| formula | symmetry | method | elastic shear modulus [GPa] | Young's modulus [GPa] |
|---|---|---|---|---|
| Fe4Pd | I4/mmm | r2SCAN | 64 | 171 |